Task: estimate the r2SCAN result for a neutral missing Ta atom (next to 12 Ta and 2 W) in Ta5W in Cmmm, No. 65 (24-atom cell, Ta-rich growth conditions).
Answer: formation energy 3.67 eV

Task: estimate the HISS result for the (010) surface of Sc2S2Te in Immm (7.6 Å film).
Answer: calculated band gap 2.40 eV

Q: What does r2SCAN give for O at the F position in Cs3GaF6 in R-3, No. 148 (1/24 substitution)?
A: The net spin moment of the cell is 1 μB and the largest spin moment on one atom is 0.835 μB.

Task: estimate the r2SCAN result for the (110) surface of M-yttrium tantalate (t_film = 14.2 Å).
Answer: surface energy 1.24 J/m2

Q: What does r2SCAN+SOC give for Hf at the Zr position in Zr2S in P6_3/mmc, No. 194 (1/16 substitution)?
A: The substitution energy is 0.11 eV.

Task: estimate the PBEsol result for a neutral S vacancy in a sheet of GeS (32-atom cell, Ge-rich).
Answer: formation energy 1.75 eV

Task: estimate the PBEsol result for the (010) surface of MnBiS2Cl in Pnma (7.7 Å film) (remark: not the ground state).
Answer: electron affinity 4.23 eV

Q: What does HSE06 give for the (001) surface of ScSbO4 in P21/c (7.9 Å film)?
A: The mean distance to the nearest neighbour is 1.949 Å, the distance between the film's outermost nuclei is 6.810 Å and the shortest distance between two atoms is 1.880 Å.

Q: What does r2SCAN give for Ti at the Hf position in CaHfCu4Al2 in P-6m2, No. 187 (1/4 substitution)?
A: The lattice constant a is 4.225 Å, the lattice constant c is 8.461 Å, the mean distance from the doped site to its 14 nearest neighbours is 2.808 Å and the change in volume per atom is -0.807 %.

Q: What does LDA give for the (11-20) surface of TiMo3Ga2C2 in P3m1, No. 156 (t_film = 7.6 Å) (remark: doubtful: it includes the strain energy of another functional's geometry)?
A: The surface energy is 2.82 J/m2.

Task: estimate the DSH result for H at the O position (site 3 of 3) in Ta2Cr2O11 in R-3m, No. 166 (1/22 substitution).
Answer: calculated gap between filled and empty levels 3.334 eV and net spin moment of the cell 1 μB

Task: estimate the LDA result for Ge at the P position (next to 4 Al) in GaAl5N4P2 in P3m1, No. 156 (1/8 substitution) (remark: doubtful: it includes the strain energy of another functional's geometry).
Answer: substitution energy 1.59 eV

Task: estimate the r2SCAN0 result for a neutral missing Sb atom in Ca2Sb2O7 (calcium pyroantimonate) in Fd-3m, No. 227 (44-atom host supercell).
Answer: calculated widest gap near the Fermi level 1.061 eV, calculated gap between filled and empty levels 0.074 eV, net spin moment of the cell 5 μB and largest spin moment on one atom 0.724 μB
When undoped Ca2Sb2O7 (Imma) is measured, the band gap is 3.6 eV (powder).

Task: estimate the r2SCAN result for a film, in (100) orientation, of BaAg2Ge2 (about 9 Å thick, with copper in place of the outermost silver).
Answer: work function 3.46 eV

Q: What does TASK give for the (110) surface of TiRuIrAl in F-43m, No. 216 (t_film = 8.5 Å)?
A: The work function is 4.26 eV.

Q: What does HSE06 give for CrB-type NbB in Cmcm (remark: doubtful: it includes the strain energy of another functional's geometry)?
A: The formation energy is -0.93 eV/atom.